formula  space group  case  functional  remark  result
ordered Ta0.5Nb0.5MoCo4  P3m1  [1-100] axis strained uniaxially by +2%  r2SCAN meta-GGA  -  electronic DOS in a window of about ±0.4 eV centered on the Fermi energy 1.117 states/eV per atom; spin polarization around the Fermi energy -27.64 %; maximum spin magnetic moment on a single atom 1.893 μ_B
ordered Nb0.75Ta0.25O2  C222  biaxially strained by +2% in the (100) plane  GGA-PBEsol  doubtful  electronic DOS in a window of about ±0.4 eV centered on the Fermi energy 0.225 states/eV per atom
WMoTe4  P21/m  -  DFT-LDA  -  electronic DOS in a window of about ±0.4 eV centered on the Fermi energy 0.339 states/eV per atom
Al4HfZrC5  R3m  biaxially strained by -3% in the (0001) plane, cell otherwise fixed  r2SCAN meta-GGA  -  electronic DOS in a window of about ±0.4 eV centered on the Fermi energy 0.149 states/eV per atom; strain-induced change in total energy 38.31 meV atom⁻¹; average in-plane stress (tensile positive) -18.26 GPa